Calculated properties

Compound & Symmetry & Case & Functional & Calculated smallest direct gap [eV] & experiment \\
\hline
ScZnInO4 & R3m & - & DFT-PBEsol & 1.504 & - \\
Si2O3 & Cmcm & - & HSE06@PBE & 1.164 & - \\
TiO2 & P3221 & +1.6% uniaxial strain along [1-100] & GW (G0W0@PBE) & 5.684 & unstrained TiO2 (anatase, I41/amd): smallest direct gap 3.5 eV \\
indium gallium yttrium nitride (InGaY$_2$N$_4$) & P$\bar{4}$2m & - & GW (G0W0@PBE) & 1.104 & - \\
rock-salt KBr & Fm-3m & - & DFT-r2SCAN & 5.068 & band gap 7.5 eV (NaCl structure, approximate value) \\
Sr2NCl & R-3m & - & PBE+D4 & 1.923 & - \\
potassium barium iodide (KBaI$_3$) & P4/mbm & - & WC & 3.502 & - \\
W3MoTe8 & P-6m2 & +1.2% uniaxial strain along [11-20] & HSE06@PBE & 1.392 & - \\
SnTeO$_4$ & Cmmm & under 5 GPa pressure & DFT-PBE & 1.868 & - \\
InAl$_2$P$_2$As & Imm2 & keeping the GaAl$_2$P$_2$As lattice & DFT-r2SCAN & 1.461 & - \\
tungsten molybdenum oxide (W$_3$MoO$_{12}$) & Pmm2 & uniaxial strain ε = +3% along [001] & DFT-PBEsol & 0.314 & - \\
Ag$_6$STeI$_2$ & C2 & - & DFT-PBE & 0.520 & - \\